Computed values

Crystal, Space group, System, Theory, Mean outward NN displacement Δr around the defect [Å], Displacement d_max of the most displaced host atom [Å]
wurtzite InP, P63mc, "neutral P vacancy (V_{P}), 36-atom cell", GGA-PBE, -0.159, 0.330
zinc-blende GaP, F-43m, "neutral Ga-on-P antisite, 32-atom cell", GGA-PBEsol, 0.063, 0.063
V2AlC MAX phase, -, "neutral C-on-Al antisite (C_{Al}), 32-atom cell", r2SCAN meta-GGA, -0.058, 0.121
LaYNb2O8, C2, "neutral Y-on-Nb antisite (Y_{Nb}) (site 1 of 2), 24-atom cell", GGA-PBEsol, 0.274, 0.341